Crystal	Case	Functional	Remark	Result
clean (010) surface of β-Ga₂O₃	surface Ga atom (bonded to 3 O, and to O of the adsorbate; 0.2 Å below the adsorbate-free surface's top heavy atom) beside intact adsorbed MeOH, coverage 0.73 × 10¹⁴ cm⁻²	HSE06 ΔSCF on r²SCAN+rVV10 geometries	its lab check passed, but had no case like this; the surface is metastable, as it has a lower form	core-level Ga 2p3/2 binding-energy shift (relative to the substrate's own line) -0.18 eV
amorphous Si₃N₄ with surface densities of 4.3 F per nm² and 4.3 NH per nm²	Ga atom (bonded to 3 C, and to N of the surface) of intact adsorbed GaMe3, coverage 0.86 × 10¹⁴ cm⁻²	r²SCAN ΔSCF on r²SCAN+rVV10 geometries	not checked against measurements; one small patch, and a learned potential made the glass; the surface is metastable, as it has a lower form	core-level Ga 2p3/2 binding-energy shift (relative to Ga bonded to 3 C in gaseous GaMe3) -2.21 eV; initial-state part of the Ga 2p3/2 shift (relative to Ga bonded to 3 C in gaseous GaMe3) -1.06 eV; final-state (screening) part of the Ga 2p3/2 shift (relative to Ga bonded to 3 C in gaseous GaMe3) -1.15 eV
hydroxylated rutile SnO2(110), with 4.7 terminal OH and 4.7 bridging OH per nm²	Ga atom (in C4H10Ga; bonded to 2 C, and to 2 O of the surface) of the adsorbed product of the step O-H* + GaEt3 → O-GaEt2* + C2H6, coverage 0.78 per nm²	r²SCAN ΔSCF on r²SCAN+rVV10 geometries	not checked against measurements; the product may have lower forms	core-level Ga 2p3/2 binding-energy shift (relative to Ga bonded to 3 C in gaseous GaEt3) -0.71 eV; initial-state part of the Ga 2p3/2 shift (relative to Ga bonded to 3 C in gaseous GaEt3) 0.16 eV; final-state (screening) part of the Ga 2p3/2 shift (relative to Ga bonded to 3 C in gaseous GaEt3) -0.87 eV
amorphous InGaZnO4 with 6.9 OH per nm²	surface Ga atom (bonded to 3 O, and to N of the adsorbate; 1.0 Å below the adsorbate-free surface's top heavy atom) beside reacted Zr(NEtMe)4 (turned into C12H33N4Zr (with H from the slab, on Ga and O)), coverage 0.43 per nm²	HSE06 ΔSCF on r²SCAN+rVV10 geometries	its lab check passed, but had no case like this; one small patch, and a learned potential made the glass; the surface is metastable, as it has a lower form; other products may be lower	core-level Ga 2p3/2 binding-energy shift (relative to the substrate's own line) 0.10 eV